Relaxed structures from a DFT study of Pd on Ge's site at the perfect screw dislocation in Ge (Fd-3m)

They can include metastable forms and reference structures, such as a clean host or a free molecule. Learned potentials proposed many of the starting structures, and made any amorphous part.

The defect in the dipole's cell (Ge575Pd, charge -2), relaxed in r2SCAN:
576
Lattice="21.2816 -19.7002 2.0054 20.7081 19.7002 -2.014 0 0 16.0607" pbc="T T T"
Ge 30.174 10.248 -0.995
Ge 27.838 9.479 -0.764
Ge 13.867 6.909 -0.666
Ge 13.87 9.368 -0.731
Ge 25.522 6.193 -0.556
Ge 16.19 10.208 -0.585
Ge 23.176 10.284 -0.56
Ge 25.488 13.59 -0.598
Ge 18.555 6.136 -0.49
Ge 20.87 6.981 -0.477
Ge 20.858 9.441 -0.518
Ge 16.183 12.668 -0.545
Ge 23.167 12.746 -0.506
Ge 18.499 13.508 -0.465
Ge 18.589 3.679 -0.346
Ge 18.472 15.967 -0.318
Ge 20.777 16.823 -0.299
Ge 14.19 -0.475 0.044
Ge 16.448 0.378 -0.04
Ge 40.789 0.395 0.027
Ge 20.711 19.279 -0.038
Ge 5.837 0.475 0.094
Ge 30.065 0.517 0.311
Ge 14.117 -2.94 0.366
Ge 5.714 2.924 0.378
Ge 36.06 3.609 0.419
Ge 27.991 -2.82 0.479
Ge 33.747 2.735 0.551
Ge 8.047 3.675 0.626
Ge 11.827 -6.298 0.747
Ge 11.839 -3.878 0.662
Ge 8.047 6.155 0.724
Ge 30.448 -6.993 0.851
Ge 31.354 6.956 0.892
Ge 10.36 9.43 0.993
Ge 31.36 9.419 0.959
Ge 9.473 -6.99 1.089
Ge 10.361 6.962 1.08
Ge 32.784 -6.246 1.166
Ge 29 6.262 1.224
Ge 12.697 10.206 1.232
Ge 28.993 3.84 1.306
Ge 26.679 10.288 1.296
Ge 32.607 -3.826 1.42
Ge 7.062 -2.774 1.444
Ge 12.753 2.799 1.397
Ge 15.051 6.109 1.391
Ge 17.362 9.403 1.442
Ge 24.351 9.47 1.43
Ge 26.676 12.757 1.357
Ge 15.008 13.49 1.449
Ge 15.072 3.646 1.545
Ge 22.044 6.166 1.539
Ge 17.372 6.943 1.49
Ge 24.36 7.01 1.463
Ge 19.679 10.244 1.488
Ge 19.667 12.703 1.536
Ge 21.982 13.546 1.526
Ge 4.748 -3.642 1.575
Ge 34.965 -2.985 1.649
Ge 26.71 2.912 1.587
Ge 10.754 -0.568 1.672
Ge 19.764 2.855 1.697
Ge 22.071 3.705 1.676
Ge 21.947 16.004 1.676
Ge 26.645 0.452 1.911
Ge 17.541 -0.455 2.03
Ge 34.914 -0.534 1.961
Ge 24.385 -0.401 1.983
Ge 37.248 0.342 2.026
Ge 2.287 0.441 1.999
Ge 12.971 0.37 1.96
Ge 19.843 0.4 1.977
Ge 6.971 -0.341 2.124
Ge 20.03 -16.848 2.289
Ge 22.338 -15.988 2.304
Ge 22.244 -3.698 2.287
Ge 17.597 -2.914 2.268
Ge 24.552 -2.849 2.325
Ge 22.32 -13.528 2.434
Ge 19.959 -7.003 2.43
Ge 22.272 -6.156 2.435
Ge 15.289 -3.758 2.376
Ge 37.236 2.799 2.378
Ge 4.545 3.75 2.389
Ge 17.653 -12.773 2.482
Ge 24.635 -12.681 2.506
Ge 17.649 -10.31 2.529
Ge 24.639 -10.218 2.534
Ge 19.966 -9.464 2.479
Ge 15.301 -6.216 2.52
Ge 29.407 -3.539 2.465
Ge 15.333 -13.62 2.579
Ge 26.971 -6.901 2.586
Ge 10.625 -2.896 2.609
Ge 12.985 -9.504 2.74
Ge 26.955 -9.362 2.664
Ge 12.989 -7.052 2.742
Ge 29.288 -6.026 2.749
Ge 32.543 3.623 2.689
Ge 9.201 3.009 2.758
Ge 32.548 6.094 2.822
Ge 30.168 0.538 2.965
Ge 9.102 0.598 3.047
Ge 30.178 10.258 3.024
Ge 33.972 -7.039 3.22
Ge 8.301 -6.13 3.168
Ge 30.197 2.966 3.224
Ge 11.551 6.12 3.157
Ge 8.315 -3.655 3.289
Ge 11.553 3.648 3.307
Ge 27.851 7.009 3.296
Ge 13.864 9.405 3.288
Ge 27.847 9.471 3.28
Pd 31.585 -2.91 3.382
Ge 13.874 6.938 3.356
Ge 16.19 10.219 3.432
Ge 25.484 13.578 3.405
Ge 18.548 6.129 3.522
Ge 25.527 6.194 3.466
Ge 20.865 6.975 3.534
Ge 20.854 9.435 3.493
Ge 23.173 10.277 3.453
Ge 16.179 12.678 3.468
Ge 23.165 12.738 3.506
Ge 36.264 -3.749 3.614
Ge 3.543 -2.838 3.643
Ge 16.264 2.817 3.612
Ge 25.548 3.737 3.59
Ge 18.495 13.517 3.554
Ge 38.576 -2.915 3.706
Ge 23.243 2.888 3.705
Ge 18.578 3.669 3.664
Ge 18.464 15.978 3.698
Ge 20.771 16.826 3.72
Ge 27.998 -0.351 3.842
Ge 38.523 -0.456 3.964
Ge 3.378 -0.392 3.995
Ge 21.014 -0.423 4.013
Ge 16.309 0.369 3.982
Ge 23.3 0.432 3.982
Ge 40.826 0.4 4.007
Ge 20.691 19.281 4.003
Ge 13.99 -0.492 4.095
Ge 33.855 0.304 4.095
Ge 5.636 0.463 4.075
Ge 23.522 -16.804 4.282
Ge 18.844 -16.043 4.331
Ge 18.771 -3.734 4.291
Ge 21.077 -2.88 4.263
Ge 18.793 -6.192 4.431
Ge 25.803 -3.632 4.382
Ge 14.115 -2.941 4.381
Ge 28.161 -2.8 4.416
Ge 5.713 2.928 4.392
Ge 36.044 3.621 4.448
Ge 18.827 -13.579 4.468
Ge 25.815 -13.49 4.516
Ge 21.145 -12.726 4.452
Ge 21.144 -10.263 4.489
Ge 23.463 -9.414 4.525
Ge 16.478 -7.033 4.514
Ge 23.464 -6.951 4.466
Ge 31.67 -0.74 4.495
Ge 14.164 -12.796 4.634
Ge 16.48 -9.493 4.552
Ge 25.784 -6.098 4.55
Ge 11.782 -3.689 4.639
Ge 33.726 2.754 4.604
Ge 28.137 -12.663 4.684
Ge 14.166 -10.339 4.697
Ge 28.146 -10.198 4.688
Ge 11.782 -6.17 4.749
Ge 7.992 3.87 4.677
Ge 30.482 -6.901 4.825
Ge 8.006 6.293 4.75
Ge 30.472 -9.38 4.93
Ge 31.36 6.941 4.896
Ge 31.358 9.409 4.97
Ge 10.366 9.462 4.994
Ge 9.468 -6.975 5.114
Ge 10.359 6.995 5.078
Ge 32.825 -6.14 5.169
Ge 32.934 -3.676 5.236
Ge 29.047 6.135 5.254
Ge 12.69 10.257 5.253
Ge 26.661 10.311 5.306
Ge 7.073 -2.814 5.427
Ge 12.763 2.761 5.443
Ge 29.054 3.654 5.356
Ge 15.051 6.092 5.402
Ge 24.345 9.468 5.445
Ge 26.659 12.767 5.374
Ge 17.371 6.937 5.505
Ge 24.352 7.007 5.477
Ge 17.363 9.401 5.454
Ge 19.683 10.242 5.502
Ge 19.674 12.704 5.548
Ge 15.017 13.496 5.475
Ge 21.99 13.55 5.54
Ge 4.755 -3.661 5.576
Ge 26.719 2.908 5.602
Ge 15.081 3.623 5.563
Ge 22.037 6.168 5.552
Ge 35.2 -2.92 5.683
Ge 9.07 0.554 5.688
Ge 19.757 2.855 5.707
Ge 22.064 3.709 5.684
Ge 21.957 16.011 5.689
Ge 26.859 0.457 5.876
Ge 17.539 -0.461 5.992
Ge 35.192 -0.46 5.972
Ge 6.855 -0.385 5.988
Ge 24.534 -0.393 5.993
Ge 19.822 0.399 5.96
Ge 37.442 0.39 6.038
Ge 12.852 0.325 6.123
Ge 2.285 0.437 6.066
Ge 20.043 -16.845 6.296
Ge 22.35 -15.993 6.313
Ge 22.268 -3.687 6.301
Ge 17.59 -2.915 6.271
Ge 24.59 -2.843 6.332
Ge 22.331 -13.531 6.446
Ge 19.966 -6.996 6.448
Ge 22.284 -6.148 6.449
Ge 15.286 -3.764 6.393
Ge 37.281 2.83 6.381
Ge 4.542 3.745 6.402
Ge 17.652 -12.765 6.5
Ge 24.646 -12.683 6.52
Ge 17.651 -10.302 6.544
Ge 24.644 -10.223 6.547
Ge 19.97 -9.456 6.496
Ge 15.302 -6.222 6.526
Ge 15.333 -13.613 6.605
Ge 26.972 -6.929 6.599
Ge 29.331 -3.622 6.604
Ge 9.2 2.881 6.622
Ge 12.979 -9.502 6.723
Ge 26.97 -9.398 6.674
Ge 12.981 -7.041 6.704
Ge 32.506 3.622 6.732
Ge 29.297 -6.095 6.781
Ge 10.626 -3.024 6.771
Ge 32.525 6.097 6.845
Ge 30.174 10.247 7.033
Ge 10.723 -0.613 7.058
Ge 31.739 -0.559 7.067
Ge 33.961 -6.97 7.248
Ge 8.28 -6.129 7.191
Ge 31.688 -2.99 7.214
Ge 11.528 6.122 7.157
Ge 8.277 -3.659 7.337
Ge 11.51 3.646 7.285
Ge 27.838 7.022 7.258
Ge 13.867 9.381 7.281
Ge 27.839 9.474 7.263
Ge 30.196 2.865 7.403
Ge 13.866 6.917 7.354
Ge 16.189 10.209 7.446
Ge 25.488 13.589 7.431
Ge 18.556 6.136 7.538
Ge 25.525 6.188 7.473
Ge 20.859 9.44 7.511
Ge 23.177 10.284 7.469
Ge 16.185 12.669 7.485
Ge 23.168 12.746 7.524
Ge 3.563 -2.841 7.65
Ge 16.284 2.821 7.634
Ge 25.543 3.729 7.605
Ge 20.87 6.98 7.552
Ge 18.502 13.509 7.568
Ge 36.331 -3.753 7.665
Ge 23.234 2.887 7.709
Ge 18.588 3.679 7.681
Ge 18.497 15.968 7.73
Ge 20.795 16.823 7.744
Ge 38.619 -2.905 7.759
Ge 23.29 0.429 7.942
Ge 38.535 -0.451 8.03
Ge 3.518 -0.391 8.017
Ge 20.987 -0.424 7.998
Ge 27.867 -0.387 8.026
Ge 33.876 0.326 7.951
Ge 16.448 0.375 7.987
Ge 20.717 19.279 7.995
Ge 14.189 -0.477 8.073
Ge 40.815 0.407 8.052
Ge 5.836 0.474 8.124
Ge 23.516 -16.804 8.307
Ge 18.874 -16.015 8.341
Ge 18.763 -3.727 8.3
Ge 21.072 -2.879 8.268
Ge 18.784 -6.188 8.443
Ge 25.774 -3.657 8.407
Ge 14.114 -2.941 8.393
Ge 30.071 0.559 8.403
Ge 5.714 2.923 8.406
Ge 18.845 -13.56 8.478
Ge 25.814 -13.496 8.54
Ge 21.158 -12.716 8.461
Ge 21.151 -10.258 8.501
Ge 23.468 -9.414 8.538
Ge 16.469 -7.033 8.53
Ge 23.462 -6.955 8.481
Ge 28.102 -2.82 8.523
Ge 36.073 3.629 8.451
Ge 16.474 -9.494 8.568
Ge 25.784 -6.118 8.566
Ge 33.762 2.759 8.587
Ge 14.147 -12.784 8.653
Ge 14.147 -10.314 8.71
Ge 28.134 -10.2 8.737
Ge 11.837 -3.879 8.69
Ge 8.047 3.674 8.654
Ge 28.127 -12.655 8.751
Ge 11.826 -6.299 8.776
Ge 8.048 6.154 8.752
Ge 30.472 -6.95 8.867
Ge 31.351 6.963 8.92
Ge 30.47 -9.419 8.959
Ge 10.361 9.427 9.02
Ge 31.359 9.424 8.989
Ge 9.472 -6.991 9.118
Ge 10.362 6.959 9.105
Ge 32.789 -6.15 9.24
Ge 28.988 3.859 9.342
Ge 28.995 6.278 9.259
Ge 12.7 10.193 9.251
Ge 26.679 10.288 9.323
Ge 32.786 -3.672 9.365
Ge 12.75 2.798 9.422
Ge 15.051 6.103 9.41
Ge 26.676 12.757 9.385
Ge 7.06 -2.776 9.475
Ge 17.371 6.94 9.518
Ge 24.359 7.009 9.489
Ge 17.362 9.399 9.471
Ge 24.351 9.469 9.458
Ge 19.68 10.242 9.518
Ge 15.013 13.482 9.484
Ge 4.746 -3.642 9.606
Ge 26.71 2.915 9.62
Ge 15.071 3.642 9.567
Ge 22.043 6.165 9.568
Ge 19.668 12.701 9.569
Ge 21.982 13.545 9.558
Ge 35.119 -2.936 9.655
Ge 10.753 -0.57 9.702
Ge 19.762 2.855 9.724
Ge 22.07 3.704 9.701
Ge 21.952 16.002 9.719
Ge 26.637 0.45 9.936
Ge 35.007 -0.487 9.964
Ge 24.377 -0.398 10.015
Ge 2.291 0.438 10.031
Ge 12.97 0.369 9.988
Ge 19.842 0.4 10
Ge 17.541 -0.456 10.056
Ge 37.319 0.373 10.053
Ge 6.967 -0.344 10.156
Ge 20.043 -16.837 10.316
Ge 22.347 -15.982 10.333
Ge 22.244 -3.698 10.311
Ge 17.592 -2.914 10.291
Ge 24.552 -2.846 10.345
Ge 15.285 -3.757 10.403
Ge 37.259 2.823 10.404
Ge 4.543 3.742 10.42
Ge 22.325 -13.523 10.463
Ge 17.659 -12.764 10.512
Ge 24.639 -12.68 10.536
Ge 19.969 -9.46 10.508
Ge 19.96 -7 10.458
Ge 15.3 -6.215 10.548
Ge 22.274 -6.156 10.462
Ge 15.34 -13.606 10.61
Ge 17.652 -10.304 10.558
Ge 24.639 -10.219 10.564
Ge 26.962 -6.914 10.627
Ge 10.625 -2.897 10.637
Ge 26.956 -9.373 10.699
Ge 29.315 -3.642 10.681
Ge 32.547 3.639 10.717
Ge 12.985 -9.502 10.769
Ge 12.988 -7.051 10.771
Ge 29.301 -6.116 10.815
Ge 9.198 3.004 10.788
Ge 32.543 6.106 10.852
Ge 30.08 0.599 11.016
Ge 9.1 0.594 11.077
Ge 30.176 10.261 11.055
Ge 33.983 -7.054 11.244
Ge 8.3 -6.13 11.197
Ge 11.549 6.112 11.185
Ge 8.316 -3.656 11.319
Ge 30.192 3.009 11.272
Ge 11.551 3.642 11.334
Ge 27.844 7.02 11.329
Ge 13.87 9.377 11.306
Ge 27.844 9.479 11.313
Ge 31.623 -2.89 11.391
Ge 13.877 6.919 11.377
Ge 25.484 13.577 11.434
Ge 25.522 6.198 11.496
Ge 20.855 9.433 11.523
Ge 16.189 10.21 11.462
Ge 23.173 10.276 11.482
Ge 16.181 12.67 11.503
Ge 23.166 12.737 11.536
Ge 16.262 2.818 11.639
Ge 25.541 3.741 11.619
Ge 18.546 6.128 11.551
Ge 20.863 6.973 11.563
Ge 18.494 13.514 11.585
Ge 36.279 -3.76 11.658
Ge 3.546 -2.84 11.68
Ge 23.236 2.891 11.734
Ge 18.576 3.667 11.692
Ge 18.45 15.973 11.749
Ge 38.587 -2.916 11.753
Ge 20.761 16.822 11.761
Ge 27.95 -0.342 11.905
Ge 38.54 -0.457 12.003
Ge 3.375 -0.395 12.03
Ge 21.001 -0.422 12.04
Ge 16.308 0.37 12.009
Ge 23.284 0.437 12.009
Ge 40.837 0.399 12.045
Ge 20.686 19.276 12.045
Ge 13.989 -0.492 12.123
Ge 33.959 0.359 12.086
Ge 5.633 0.459 12.108
Ge 23.521 -16.808 12.313
Ge 18.759 -3.734 12.314
Ge 21.06 -2.879 12.28
Ge 18.864 -16.029 12.361
Ge 25.74 -3.64 12.422
Ge 14.114 -2.941 12.41
Ge 31.739 -0.58 12.373
Ge 5.709 2.921 12.425
Ge 18.836 -13.569 12.497
Ge 25.808 -13.501 12.547
Ge 21.151 -12.721 12.482
Ge 21.143 -10.26 12.519
Ge 16.476 -7.032 12.543
Ge 23.455 -6.954 12.497
Ge 18.789 -6.192 12.459
Ge 28.058 -2.784 12.531
Ge 36.065 3.637 12.476
Ge 16.48 -9.492 12.582
Ge 23.462 -9.416 12.556
Ge 25.774 -6.108 12.588
Ge 33.747 2.789 12.627
Ge 14.165 -12.791 12.666
Ge 28.129 -12.685 12.716
Ge 14.165 -10.335 12.727
Ge 28.13 -10.228 12.724
Ge 11.782 -3.689 12.669
Ge 7.988 3.858 12.709
Ge 11.782 -6.169 12.779
Ge 8 6.277 12.784
Ge 30.462 -6.982 12.897
Ge 31.356 6.947 12.929
Ge 30.458 -9.443 12.975
Ge 10.361 9.424 13.038
Ge 31.356 9.413 13.001
Ge 9.467 -6.972 13.144
Ge 10.355 6.966 13.114
Ge 32.82 -6.305 13.233
Ge 32.812 -3.887 13.341
Ge 29.038 6.151 13.289
Ge 12.699 10.181 13.284
Ge 26.659 10.314 13.34
Ge 29.044 3.673 13.399
Ge 15.05 6.09 13.435
Ge 26.659 12.77 13.406
Ge 7.075 -2.815 13.458
Ge 12.763 2.761 13.473
Ge 17.371 6.934 13.536
Ge 24.348 7.01 13.508
Ge 17.363 9.397 13.486
Ge 24.344 9.469 13.476
Ge 19.683 10.24 13.531
Ge 15.004 13.478 13.504
Ge 4.76 -3.662 13.61
Ge 26.708 2.923 13.634
Ge 15.081 3.623 13.594
Ge 22.034 6.169 13.582
Ge 19.674 12.702 13.58
Ge 21.99 13.549 13.57
Ge 35.092 -2.956 13.666
Ge 9.07 0.551 13.72
Ge 19.753 2.856 13.737
Ge 22.059 3.71 13.716
Ge 21.959 16.01 13.721
Ge 26.816 0.476 13.925
Ge 17.535 -0.458 14.023
Ge 35.167 -0.491 14.003
Ge 6.855 -0.387 14.021
Ge 24.499 -0.388 14.025
Ge 19.818 0.4 13.992
Ge 2.28 0.432 14.102
Ge 37.427 0.363 14.069
Ge 12.853 0.325 14.153
Ge 20.045 -16.847 14.329
Ge 22.35 -15.997 14.345
Ge 22.226 -3.691 14.322
Ge 17.588 -2.913 14.301
Ge 15.285 -3.763 14.423
Ge 24.528 -2.839 14.36
Ge 37.271 2.81 14.412
Ge 4.535 3.737 14.435
Ge 22.327 -13.536 14.477
Ge 17.657 -12.761 14.53
Ge 19.968 -9.457 14.527
Ge 19.958 -6.998 14.478
Ge 22.272 -6.15 14.479
Ge 15.339 -13.602 14.636
Ge 24.641 -12.692 14.552
Ge 17.651 -10.3 14.575
Ge 24.633 -10.234 14.579
Ge 26.949 -6.951 14.635
Ge 15.302 -6.221 14.557
Ge 26.957 -9.417 14.708
Ge 12.98 -7.04 14.735
Ge 29.252 -3.655 14.665
Ge 9.201 2.877 14.656
Ge 12.979 -9.5 14.754
Ge 29.271 -6.132 14.83
Ge 10.628 -3.024 14.802
Ge 32.506 3.621 14.761
Ge 32.523 6.097 14.873
Ge 31.716 -0.668 15.016
Ge 10.725 -0.614 15.089
Ge 8.28 -6.128 15.223
Ge 11.528 6.114 15.196
Ge 33.983 -7.077 15.286
Ge 31.609 -3.089 15.287
Ge 11.512 3.64 15.321
Ge 27.835 7.029 15.295
Ge 8.279 -3.658 15.368
Ge 30.196 2.847 15.422
Ge 25.537 3.737 15.641
Ge 36.217 -3.768 15.697
Ge 3.564 -2.841 15.681
Ge 16.283 2.825 15.669
Ge 23.23 2.89 15.741
Ge 38.539 -2.922 15.786
Ge 20.979 -0.423 16.032
Ge 27.835 -0.392 16.04
Ge 33.832 0.288 15.964
Ge 23.278 0.433 15.984
Ge 38.5 -0.468 16.074
Ge 3.519 -0.392 16.05
Ge 23.51 -16.81 16.341
Ge 18.757 -3.727 16.334
Ge 21.064 -2.878 16.305
Ge 18.866 -16.028 16.372
Ge 25.701 -3.665 16.41
Ge 18.839 -13.57 16.51
Ge 21.152 -12.724 16.493
Ge 21.143 -10.266 16.532
Ge 23.448 -6.964 16.511
Ge 18.782 -6.189 16.476
Ge 25.806 -13.506 16.572
Ge 16.473 -9.495 16.6
Ge 23.459 -9.421 16.569
Ge 16.467 -7.035 16.562
Ge 25.762 -6.123 16.595
Ge 14.147 -12.785 16.685
Ge 14.146 -10.315 16.741
Ge 28.117 -12.671 16.783
Ge 28.119 -10.222 16.77
Ge 30.451 -9.45 16.991
